We ran SG4 on Cs2HgSnTe4 (No. 121) and found that its hole mass (harmonic mean over directions) is 0.535 m_e.
We ran hybrid DFT (HSE06) on an antimony substitutional on mercury in In4HgSeTe2 (No. 10) (1 in 4) and found that its substitution energy is -0.15 eV.
We ran hybrid DFT (HSE06) on a (100) slab of Y2Sb (No. 139) (6.6 Å film) and found that its density of states within about 0.2 eV of the Fermi level is 0.846 states/eV per atom.
We ran DFT (PBEsol) on Fe5NiIr5Ga (No. 1) (remark: not the ground state) and found that its volume is 12.5 Å³/atom.
When a (101) slab of Ru2Co3Al5 (No. 123) (11.3 Å film) is calculated with r²SCAN+rVV10, the work function is 3.99 eV.
We ran MACE-MPA-0 (machine-learned potential) on Sc3Co2Si4 (C2/m) and found that its bulk modulus is 125 GPa.
When a (001) slab of Sc3SiSe (No. 11) (15.1 Å film) is calculated with HSE12, the calculated band gap is 0.00 eV.
When a (100) slab of AgBiSTe (No. 129) (7.0 Å film) is calculated with DFT (r2SCAN), the density of states within about 0.2 eV of the Fermi level is 0.119 states/eV per atom.
When a (001) slab of V4SiSe8 (No. 216) (10.0 Å film) is calculated with DFT (PBEsol), the density of states within about 0.2 eV of the Fermi level is 0.402 states/eV per atom, the spin polarisation near the Fermi level is -1.11 % and the largest spin moment on one atom is 0.954 μB.
We ran DFT (r2SCAN) on Ti2Cr (I4/mmm) and found that its volume is 15.1 Å³/atom.
We ran DFT (r2SCAN) on a (10-10) slab of CaPt2 (No. 194) (9.3 Å film) and found that its density of states within about 0.2 eV of the Fermi level is 0.709 states/eV per atom.
We ran DFT (PBEsol) on SnGeSiO6 (P312) and found that its elastic constant C33 is 338.3 GPa, its elastic constant C44 is 137.3 GPa, its Poisson's ratio (Hill average) is 0.261, its longitudinal speed of sound in a polycrystal is 8.262 km/s, its transverse speed of sound in a polycrystal is 4.700 km/s and its elastic Debye temperature is 729.0 K.
We ran DFT (PBEsol) on neutral antisite calcium on the ruthenium sublattice in CaLa2RuO6 (No. 14) (40-atom cell, from the pure elements) and found that its defect formation energy is -3.37 eV.
When the (100) surface of Rb2NiCl5 (I4mm) (10.5 Å film) is calculated with DFT (r2SCAN), the largest spin moment on one atom is 0.883 μB.
When a (110) slab of MoCr (about 10 Å thick, with Ti for the outermost Cr) is calculated with hybrid DFT (HSE06), the calculated band gap is 0.00 eV.
When a (001) slab of potassium tribromide (KBr3) (No. 2) (14.0 Å film) is calculated with hybrid DFT (HSE06), the electron affinity is 3.99 eV.
When a (010) slab of AgCdGaTe3 (No. 8) (6.7 Å film) is calculated with DFT (r2SCAN), the surface energy is 0.26 J/m2.
When the (100) surface of BaAu2GaSi (P4/nmm) (6.8 Å film) is calculated with MACE-MPA-0 (machine-learned potential), the surface energy is 0.65 J/m2.
We ran PBE0 on InGa4Al3N8 (No. 156) and found that its calculated widest gap near the Fermi level is 3.033 eV and its calculated gap between filled and empty levels is 3.033 eV.
When a (10-10) slab of YNi2Ga (No. 194) (10.6 Å film) is calculated with GAM, the work function is 3.42 eV.
When the (100) surface of Sr2CuGe2O7 (P-421m) (4.1 Å film) is calculated with r²SCAN+D3(BJ), the largest spin moment on one atom is 0.615 μB.
When a neutral single vacancy (site 3 of 4) in iodine (I) (No. 5) (24-atom cell, from the pure elements) is calculated with DFT (r2SCAN) (remark: doubtful: it includes the strain energy of another functional's geometry), the defect formation energy is 0.65 eV.
We ran hybrid DFT (HSE06) on a bismuth substitutional on tellurium (next to 4 Cd) in PbCd3Se2Te2 (No. 8) (1 in 8) and found that its calculated gap between filled and empty levels is 0.000 eV.
When WMoSTe3 (No. 156) is calculated with vdW-DF3-opt2, the calculated gap between filled and empty levels is 0.000 eV.
We ran hybrid DFT (HSE06) on a (001) slab of YAgSe2 (No. 19) (13.6 Å film) and found that its surface energy is 0.45 J/m2.
When a neutral In vacancy (site 2 of 4) in In7AlSb8 (Amm2) (32-atom cell) is calculated with DFT (r2SCAN), the mean outward shift of the defect site's first shell of neighbours is -0.394 Å and the largest shift of a host atom is 0.406 Å.
We ran hybrid DFT (HSE06) on Zr2TiGa2 (No. 127) and found that its density of states within about 0.2 eV of the Fermi level is 0.342 states/eV per atom, its spin polarisation near the Fermi level is 21.27 % and its largest spin moment on one atom is 1.340 μB.
When Hf4TaSb4 (No. 87) is calculated with DFT (r2SCAN), the density of states within about 0.4 eV of the Fermi level is 0.712 states/eV per atom and the energy of mixing from Hf5Sb4 and Ta5Sb4 in the I4/m structure is -42.79 meV/atom.
When a scandium substitutional on yttrium (next to 1 Ni and 6 Pt) in Y3Pt2Ni (No. 11) (1 in 12) is calculated with hybrid DFT (HSE06), the density of states within about 0.4 eV of the Fermi level is 0.513 states/eV per atom.
We ran vdW-DF3-opt2 on YScPt2 (No. 123) and found that its calculated band gap is 0.00 eV.
When a (100) slab of SrPd4Si4 (No. 87) (8.3 Å film) is calculated with mBEEF, the work function is 4.23 eV.
We ran DFT (PBEsol) on a neutral zirconium-site vacancy (site 1 of 2) in Zr4TiZn (No. 65) (36-atom cell) and found that its density of states within about 0.4 eV of the Fermi level is 1.303 states/eV per atom.